Relaxed structures from a DFT study of the aqueous equilibrium [Fe(H2O)6]²⁺ + C10H12N2O8⁴⁻ ⇌ [Fe(C10H12N2O8)]²⁻ + 6 H2O; ligand, in any protonation state: ethylenediaminetetraacetate

They can include metastable forms and fragments. Learned potentials proposed many of the starting structures.

A dissolved species (10 C, 1 Fe, 14 H, 2 N and 9 O atoms, charge -2, quintet), relaxed in B3LYP-D4 in a continuum of water:
36
pbc="F F F"
Fe 0.266 0.477 1.143
O 1.29 3.379 -0.644
C 1.576 2.781 -1.724
O 2.256 3.286 -2.651
C 1.124 1.333 -1.967
N 0.007 0.791 -1.171
C -1.219 1.588 -1.341
C -2.138 1.621 -0.119
O -1.64 1.29 1.01
O -3.31 2.016 -0.278
C -0.205 -0.615 -1.611
C -1.053 -1.455 -0.665
N -0.427 -1.576 0.666
C 0.768 -2.436 0.664
C 2.102 -1.687 0.56
O 2.098 -0.434 0.816
O 3.122 -2.343 0.278
C -1.358 -1.918 1.747
C -0.915 -1.352 3.109
O -0.17 -0.316 3.106
O -1.347 -1.911 4.14
H 0.901 1.244 -3.047
H 2.009 0.706 -1.777
H -0.949 2.639 -1.516
H -1.8 1.256 -2.219
H 0.783 -1.08 -1.73
H -0.678 -0.626 -2.61
H -2.049 -1.013 -0.538
H -1.198 -2.449 -1.125
H 0.717 -3.19 -0.139
H 0.819 -2.991 1.613
H -1.517 -3.006 1.837
H -2.335 -1.46 1.533
O 1.16 2.358 1.722
H 1.269 2.792 0.821
H 2.044 2.302 2.112

A dissolved species (10 C, 1 Fe, 12 H, 2 N and 8 O atoms, charge -2, quintet), relaxed in B3LYP-D4 in a continuum of water:
33
pbc="F F F"
Fe 0.477 0.027 1.315
O -1.41 -0.823 1.887
C -2.447 -0.4 1.285
O -3.592 -0.889 1.411
C -2.308 0.836 0.386
N -0.935 1.174 -0.033
C -0.608 2.58 0.226
C -0.271 2.821 1.704
O 0.138 1.81 2.373
O -0.374 3.976 2.161
C -0.631 0.724 -1.405
C -0.409 -0.783 -1.456
N 0.712 -1.186 -0.584
C 0.648 -2.578 -0.127
C 1.332 -2.762 1.235
O 1.435 -1.722 1.973
O 1.711 -3.903 1.564
C 2.029 -0.848 -1.155
C 2.701 0.411 -0.591
O 2.281 0.872 0.517
O 3.663 0.883 -1.238
H -2.967 0.714 -0.488
H -2.724 1.669 0.975
H -1.411 3.268 -0.089
H 0.297 2.847 -0.342
H -1.446 0.994 -2.101
H 0.272 1.25 -1.746
H -1.312 -1.309 -1.118
H -0.227 -1.087 -2.502
H -0.407 -2.858 0.02
H 1.078 -3.284 -0.856
H 2.735 -1.668 -0.95
H 1.97 -0.756 -2.251

A dissolved species (10 C, 1 Fe, 14 H, 2 N and 9 O atoms, charge -2, quintet), relaxed in B3LYP-D4 in a continuum of water:
36
pbc="F F F"
Fe 0.979 1.032 0.089
O -0.512 2.493 -0.427
C -1.318 2.23 -1.373
O -2.276 2.957 -1.718
C -1.061 0.96 -2.19
N -0.19 -0.039 -1.541
C 0.856 -0.518 -2.452
C 1.961 0.533 -2.626
O 2.09 1.386 -1.681
O 2.685 0.481 -3.638
C -0.962 -1.117 -0.895
C -1.576 -0.647 0.421
N -0.542 -0.163 1.365
C -0.001 -1.243 2.228
C 0.496 -2.512 1.507
O 1.624 -2.472 0.923
O -0.23 -3.532 1.563
C -1.034 0.908 2.25
C 0.095 1.822 2.738
O 1.108 1.94 1.966
O -0.045 2.43 3.817
H -2.028 0.513 -2.474
H -0.591 1.305 -3.124
H 1.334 -1.406 -2.011
H 0.459 -0.809 -3.44
H -1.771 -1.474 -1.558
H -0.285 -1.961 -0.73
H -2.274 0.178 0.227
H -2.169 -1.465 0.864
H -0.786 -1.553 2.938
H 0.837 -0.826 2.805
H -1.721 1.552 1.683
H -1.588 0.507 3.116
O 2.722 -0.169 0.665
H 2.358 -1.108 0.778
H 3.358 -0.214 -0.064

A dissolved species with 12 outer waters (10 C, 1 Fe, 36 H, 2 N and 20 O atoms, charge -2, quintet), relaxed in B3LYP-D4 in a continuum of water:
69
pbc="F F F"
Fe 0.031 0.008 -0.188
O 2.067 0.546 -0.041
C 2.337 1.793 0.112
O 3.482 2.268 0.014
C 1.154 2.722 0.383
N -0.004 1.99 0.906
C 0.126 1.697 2.346
C -0.056 0.232 2.742
O -0.065 -0.646 1.825
O -0.149 -0.035 3.964
C -1.301 2.611 0.56
C -2.428 1.589 0.598
N -2.181 0.483 -0.352
C -2.446 0.86 -1.753
C -1.213 1.019 -2.644
O -0.072 0.718 -2.181
O -1.401 1.418 -3.821
C -2.837 -0.774 0.027
C -2.048 -2.007 -0.416
O -0.832 -1.827 -0.773
O -2.606 -3.121 -0.355
H 0.892 3.169 -0.587
H 1.474 3.543 1.047
H -0.576 2.305 2.939
H 1.137 1.969 2.69
H -1.538 3.441 1.249
H -1.214 3.037 -0.449
H -2.515 1.161 1.606
H -3.384 2.095 0.378
H -3.067 0.091 -2.237
H -3.023 1.797 -1.806
H -2.891 -0.835 1.124
H -3.869 -0.847 -0.355
O 0.209 -3.248 2.472
H 0.065 -2.296 2.226
H 0.863 -3.176 3.194
O 3.318 -1.261 1.828
H 3.404 -2 1.177
H 2.864 -0.568 1.309
O -2.689 -1.422 4.105
H -2.655 -2.202 3.508
H -1.789 -1.041 4.078
O 3.964 4.964 0.243
H 3.75 4.001 0.171
H 3.104 5.392 0.366
O -2.503 -3.738 2.484
H -1.521 -3.701 2.549
H -2.677 -3.575 1.536
O 0.828 -3.952 -0.126
H 0.686 -3.844 0.843
H 0.253 -3.246 -0.499
O 3.452 -3.115 -0.235
H 3.487 -2.402 -0.916
H 2.516 -3.432 -0.251
O 0.616 1.019 -5.663
H -0.082 1.224 -4.992
H 1.185 1.802 -5.677
O 3.514 -0.913 -1.923
H 3.07 -0.344 -1.256
H 2.872 -0.946 -2.669
O 2.063 -1.922 4.226
H 2.511 -1.676 3.381
H 1.305 -1.306 4.28
O 1.441 -0.942 -3.783
H 0.885 -0.434 -3.151
H 1.382 -0.38 -4.584
O -3.897 2.099 -4.727
H -3.778 2.268 -5.673
H -2.998 1.848 -4.401

A dissolved species with 12 outer waters (10 C, 1 Fe, 36 H, 2 N and 20 O atoms, charge -2, quintet), relaxed in B3LYP-D4 in a continuum of water:
69
pbc="F F F"
Fe 0.207 -0.151 -0.02
O 2.203 0.436 0.301
C 2.403 1.642 0.662
O 3.528 2.19 0.695
C 1.176 2.48 1.02
N 0.012 1.644 1.335
C 0.039 1.149 2.726
C -0.151 -0.36 2.889
O 0.026 -1.101 1.876
O -0.428 -0.789 4.036
C -1.279 2.271 0.979
C -2.367 1.224 0.782
N -2.009 0.281 -0.299
C -2.178 0.862 -1.645
C -0.889 1.182 -2.403
O 0.223 0.829 -1.905
O -1.004 1.761 -3.512
C -2.651 -1.033 -0.175
C -1.779 -2.148 -0.748
O -0.54 -1.904 -0.897
O -2.302 -3.259 -1
H 0.955 3.084 0.127
H 1.429 3.179 1.834
H -0.708 1.67 3.344
H 1.021 1.366 3.174
H -1.599 2.986 1.758
H -1.135 2.841 0.052
H -2.509 0.647 1.705
H -3.323 1.731 0.566
H -2.737 0.164 -2.287
H -2.78 1.784 -1.601
H -2.78 -1.272 0.892
H -3.649 -1.067 -0.641
O 2.186 -0.403 -3.394
H 1.496 0.062 -2.867
H 2.951 -0.476 -2.773
O -0.886 0.887 6.156
H -0.962 0.294 6.917
H -0.714 0.288 5.388
O -0.912 -3.528 4.248
H -0.468 -3.841 3.431
H -0.763 -2.555 4.211
O -0.384 -5.151 -0.473
H -1.081 -4.513 -0.765
H 0.313 -5.07 -1.142
O 3.869 4.839 1.345
H 3.701 3.893 1.118
H 3.025 5.283 1.171
O 1.306 1.763 -5.085
H 1.816 1.048 -4.658
H 0.489 1.808 -4.536
O 1.077 -2.961 -2.895
H 1.5 -2.113 -3.155
H 0.473 -2.695 -2.168
O 5.728 1.44 -0.758
H 6.443 1.212 -0.144
H 4.967 1.697 -0.18
O 4.058 -0.722 -1.391
H 4.784 -0.065 -1.312
H 3.406 -0.392 -0.73
O -4.857 -3.895 -0.211
H -3.944 -3.633 -0.482
H -4.882 -3.734 0.744
O -3.434 2.617 -4.443
H -3.245 2.975 -5.323
H -2.559 2.301 -4.107
O 0.537 -3.84 1.85
H 0.201 -4.259 1.026
H 0.342 -2.88 1.772

A dissolved species with 12 outer waters (10 C, 1 Fe, 38 H, 2 N and 21 O atoms, charge -2, quintet), relaxed in B3LYP-D4 in a continuum of water:
72
pbc="F F F"
Fe -0.676 -0.4 0.742
O 0.319 2.252 -1.265
C 0.957 1.488 -2.034
O 2.014 1.823 -2.654
C 0.504 0.055 -2.297
N -0.693 -0.442 -1.601
C -1.915 0.271 -2.013
C -2.938 0.449 -0.898
O -2.566 0.277 0.305
O -4.1 0.801 -1.217
C -0.805 -1.902 -1.874
C -1.65 -2.667 -0.864
N -1.085 -2.57 0.496
C 0.194 -3.29 0.641
C 1.436 -2.401 0.563
O 1.27 -1.142 0.706
O 2.55 -2.939 0.406
C -2.034 -2.892 1.568
C -1.716 -2.138 2.867
O -1.087 -1.032 2.763
O -2.119 -2.613 3.95
H 0.395 -0.047 -3.393
H 1.352 -0.582 -2.012
H -1.658 1.29 -2.332
H -2.401 -0.221 -2.872
H 0.211 -2.319 -1.885
H -1.222 -2.066 -2.883
H -2.677 -2.279 -0.837
H -1.71 -3.721 -1.192
H 0.284 -4.1 -0.1
H 0.238 -3.766 1.632
H -2.088 -3.974 1.772
H -3.039 -2.564 1.264
O 0.067 1.588 1.298
H 0.21 1.966 0.397
H 0.964 1.453 1.69
O 3.82 3.026 -0.861
H 3.176 3.71 -0.578
H 3.3 2.526 -1.528
O -3.32 -5.066 4.122
H -2.892 -4.177 4.051
H -3.609 -5.128 5.044
O 0.562 0.231 4.545
H 1.308 0.406 3.936
H -0.064 -0.298 3.994
O 4.019 -0.12 -3.001
H 3.293 0.535 -2.913
H 4.148 -0.478 -2.093
O -0.947 2.522 3.768
H -0.74 2.375 2.823
H -0.453 1.79 4.198
O 2.096 4.464 -3.528
H 2.099 3.518 -3.248
H 3.012 4.648 -3.784
O 4.507 -1.122 -0.44
H 3.805 -1.708 -0.071
H 4.54 -0.33 0.139
O 1.502 4.701 -0.726
H 1.739 4.939 -1.645
H 1.031 3.843 -0.857
O -5.894 1.168 0.83
H -5.247 1.038 0.094
H -6.732 1.368 0.388
O 2.4 0.65 2.406
H 2.162 -0.116 1.835
H 3.261 0.96 2.04
O -4.908 1.055 -3.826
H -4.604 0.971 -2.889
H -5.708 1.598 -3.777
O 4.656 1.294 1.014
H 5.516 1.583 1.355
H 4.377 1.978 0.345

A dissolved species with 12 outer waters (10 C, 1 Fe, 38 H, 2 N and 21 O atoms, charge -2, quintet), relaxed in B3LYP-D4 in a continuum of water:
72
pbc="F F F"
Fe -0.192 -0.278 -0.098
O 0.603 2.306 -2.269
C 0.997 1.57 -3.22
O 1.72 1.959 -4.174
C 0.628 0.084 -3.261
N -0.468 -0.389 -2.396
C -1.741 0.289 -2.701
C -2.647 0.513 -1.494
O -2.119 0.423 -0.331
O -3.837 0.816 -1.702
C -0.588 -1.861 -2.589
C -1.4 -2.57 -1.513
N -0.781 -2.427 -0.18
C 0.445 -3.229 -0.024
C 1.749 -2.451 -0.203
O 1.685 -1.176 -0.232
O 2.813 -3.097 -0.277
C -1.71 -2.594 0.943
C -1.308 -1.752 2.159
O -0.516 -0.775 1.973
O -1.816 -2.031 3.271
H 0.422 -0.168 -4.317
H 1.542 -0.461 -2.98
H -1.538 1.296 -3.09
H -2.309 -0.248 -3.479
H 0.428 -2.279 -2.619
H -1.044 -2.073 -3.573
H -2.419 -2.165 -1.465
H -1.49 -3.635 -1.794
H 0.451 -4.089 -0.713
H 0.489 -3.644 0.994
H -1.819 -3.648 1.25
H -2.706 -2.238 0.643
O 0.705 1.677 0.262
H 0.753 1.995 -0.68
H 1.629 1.557 0.58
O 1.245 4.989 -2.187
H 1.83 5.032 -2.971
H 0.981 4.038 -2.185
O 1.583 0.028 3.536
H 2.206 0.292 2.822
H 0.809 -0.33 3.044
O -0.807 3.247 1.999
H -1.677 2.787 1.96
H -0.248 2.744 1.364
O -5.493 1.47 0.436
H -4.944 1.22 -0.343
H -4.817 1.589 1.135
O 2.817 4.418 -4.48
H 2.396 3.523 -4.375
H 2.468 4.763 -5.316
O 3.061 0.659 1.248
H 2.751 -0.104 0.71
H 4.035 0.694 1.092
O -0.095 2.059 4.421
H 0.588 1.399 4.153
H -0.298 2.546 3.586
O -2.414 0.492 4.355
H -1.576 1.006 4.446
H -2.134 -0.412 4.089
O 5.068 -1.713 -0.934
H 4.248 -2.206 -0.666
H 5.748 -2.394 -1.05
O -3.111 1.669 1.935
H -2.914 1.171 2.765
H -2.768 1.126 1.189
O -3.661 -4.041 3.582
H -2.996 -3.319 3.463
H -4.064 -3.862 4.444
O 5.733 0.442 0.605
H 6.28 0.15 1.35
H 5.558 -0.378 0.076

A dissolved species with 12 outer waters (10 C, 1 Fe, 38 H, 2 N and 21 O atoms, charge -2, quintet), relaxed in B3LYP-D4 in a continuum of water:
72
pbc="F F F"
Fe 0.396 0.07 -0.23
O 2.28 1.188 -0.211
C 2.278 2.46 -0.153
O 3.297 3.17 -0.304
C 0.93 3.127 0.079
N -0.025 2.204 0.695
C 0.219 2.044 2.138
C 0.195 0.609 2.664
O 0.333 -0.348 1.841
O 0.095 0.453 3.906
C -1.42 2.576 0.397
C -2.353 1.393 0.56
N -1.963 0.289 -0.335
C -2.282 0.56 -1.749
C -1.093 0.804 -2.681
O 0.087 0.662 -2.25
O -1.365 1.122 -3.869
C -2.507 -0.997 0.109
C -1.689 -2.149 -0.452
O -0.509 -1.876 -0.819
O -2.198 -3.299 -0.496
H 0.557 3.42 -0.914
H 1.065 4.053 0.664
H -0.488 2.646 2.732
H 1.225 2.417 2.386
H -1.758 3.403 1.048
H -1.459 2.942 -0.638
H -2.321 1.021 1.593
H -3.392 1.716 0.365
H -2.831 -0.291 -2.182
H -2.955 1.427 -1.84
H -2.431 -1.063 1.205
H -3.57 -1.125 -0.158
O 2.162 -1.545 -0.48
H 3.008 -1.284 -0.063
H 1.956 -2.45 -0.136
O 3.178 5.895 -0.116
H 3.214 4.908 -0.187
H 4.045 6.196 -0.427
O 2.212 -0.913 -3.186
H 1.494 -0.252 -3.101
H 2.327 -1.207 -2.254
O -2.3 -4.159 2.223
H -2.429 -3.949 1.277
H -1.442 -3.72 2.429
O 0.693 -1.895 5.184
H 0.006 -2.034 5.853
H 0.452 -1.042 4.742
O -0.249 -5.122 -1.179
H 0.11 -4.717 -1.99
H -0.988 -4.508 -0.934
O 0.786 1.401 -5.542
H 0.442 1.873 -6.314
H 0.009 1.31 -4.936
O 0.154 -2.928 2.652
H 0.176 -1.994 2.323
H 0.374 -2.82 3.603
O 0.286 -3.029 -3.188
H -0.036 -2.642 -2.34
H 1.026 -2.429 -3.415
O -3.939 1.428 -4.743
H -3.867 1.451 -5.708
H -3.01 1.311 -4.424
O 1.635 -4.022 0.589
H 1.126 -3.73 1.38
H 0.974 -4.456 0.002
O -0.311 2.524 5.657
H -0.16 1.786 5.017
H -0.26 2.107 6.529
O 4.471 -0.229 0.454
H 4.557 -0.178 1.418
H 3.773 0.435 0.225

A dissolved species with 12 outer waters (10 C, 1 Fe, 38 H, 2 N and 21 O atoms, charge -2, quintet), relaxed in B3LYP-D4 in a continuum of water:
72
pbc="F F F"
Fe 0.261 -0.325 -0.182
O 2.164 0.647 0.408
C 2.199 1.914 0.412
O 3.24 2.597 0.237
C 0.875 2.641 0.582
N -0.207 1.727 0.953
C -0.174 1.375 2.383
C -0.099 -0.113 2.724
O -0.055 -0.97 1.791
O -0.059 -0.417 3.943
C -1.522 2.224 0.51
C -2.494 1.085 0.289
N -1.984 0.133 -0.717
C -1.953 0.709 -2.076
C -0.58 1.193 -2.546
O 0.449 0.642 -2.047
O -0.525 2.07 -3.442
C -2.717 -1.133 -0.669
C -1.848 -2.32 -1.048
O -0.589 -2.148 -1.038
O -2.4 -3.421 -1.284
H 0.646 3.094 -0.392
H 1 3.47 1.301
H -1.056 1.779 2.906
H 0.7 1.84 2.865
H -1.948 2.932 1.243
H -1.38 2.784 -0.424
H -2.645 0.533 1.227
H -3.474 1.494 -0.016
H -2.237 -0.067 -2.805
H -2.686 1.524 -2.181
H -3.039 -1.326 0.365
H -3.628 -1.123 -1.291
O 2.172 -1.921 -0.449
H 2.709 -1.818 0.368
H 1.911 -2.864 -0.477
O -2.712 3.528 -4.209
H -2.359 4.169 -4.844
H -1.929 2.991 -3.934
O 0.035 -3.677 2.162
H -0.037 -2.701 2.019
H 0.405 -4.023 1.322
O 4.057 1.781 -2.387
H 3.693 0.869 -2.486
H 3.904 2.011 -1.447
O 1.89 -2.44 3.964
H 1.212 -1.739 4.099
H 1.408 -3.091 3.414
O 2.754 -0.626 -2.812
H 1.915 -0.119 -2.771
H 2.7 -1.168 -1.991
O -2.577 -4.501 1.461
H -1.684 -4.221 1.764
H -2.6 -4.232 0.524
O 3.47 -1.266 1.947
H 3.041 -0.437 1.65
H 2.903 -1.625 2.669
O 1.996 3.357 -3.481
H 1.147 2.86 -3.462
H 2.684 2.727 -3.163
O -5.123 -3.742 -1.275
H -5.454 -3.305 -0.477
H -4.148 -3.58 -1.26
O 0.841 -4.346 -0.447
H 0.81 -5.127 -1.019
H 0.201 -3.69 -0.823
O 2.69 4.949 -1.243
H 2.362 4.484 -2.044
H 2.916 4.211 -0.636
O 0.171 1.491 5.896
H 0.313 0.984 6.709
H 0.079 0.807 5.187
